Calculated properties

When O on As's site next to Sn on Ga's site in zinc-blende GaAs (F-43m) (charge +1, spin 1/2, about C3v symmetry, nucleus: As with 4 Ga at 2.44 to 2.46 Å, 4.81 Å from the atom with the most spin, mean of 3 alike) is calculated with DFT-HSE06 (remark: this charge is never the stable one; the isotropic part lacks core polarization; in a test radical the isotropic part was over 25% off the all-electron value), the principal ⁷⁵As hyperfine value (smallest in size) is -1.59 MHz, the principal ⁷⁵As hyperfine value (middle in size) is -3.92 MHz and the principal ⁷⁵As hyperfine value (largest in size) is -4.59 MHz.